1. trigonal ZrMn₂O₆ (No. 162), 2.5 GPa: GGA-PBEsol (remark: not the ground state) magnetic moment per atom 0.67 μ_B/atom
2. IrWO4 (I41md): optB86b-vdW (remark: doubtful: a missing or small moment may come from starting with too little spin, or none) magnetic moment per atom 0.00 μ_B/atom
3. tetragonal CoPt₈ (No. 139), 5 GPa: GGA-PBEsol (remark: doubtful: two programs disagree under PBEsol) magnetic moment per atom 0.43 μ_B/atom
4. hexagonal TiBiS₂ (No. 187), constrained to the TiBiSe₂ lattice: HSE magnetic moment per atom 0.24 μ_B/atom
5. Heusler MnNi₂Al: r²SCAN+SOC magnetic moment per atom 1.17 μ_B/atom
6. orthorhombic MnFePt₂Ni₄ (No. 21): LDA magnetic moment per atom 1.10 μ_B/atom
7. tetragonal MnFe₂Al₃ (No. 123), 8 GPa: HLE17 magnetic moment per atom 1.09 μ_B/atom
8. cubic InNiBi (No. 216), constrained to the InNiSb lattice: LDA (VWN) magnetic moment per atom 0.00 μ_B/atom
9. tetragonal VAu (No. 129): GGA-PBEsol magnetic moment per atom 0.20 μ_B/atom
10. Ni2Co3Pd (P-6m2): GGA-PBEsol magnetic moment per atom 1.14 μ_B/atom
11. monoclinic Mg₂Sc₂MoWO₈ (No. 12), uniaxial [010] strain of +1.5%, laterally clamped: vdW-DF2 (remark: not the ground state; doubtful: the run may have ended in a false, metastable or unconverged electronic or spin state) magnetic moment per atom 0.00 μ_B/atom
12. tetragonal Mn₂Fe₄Al₃In₃ (No. 139): HSE12 (remark: doubtful: it relaxed to a cell whose proportions differ from the given one's by over 8%) magnetic moment per atom 1.65 μ_B/atom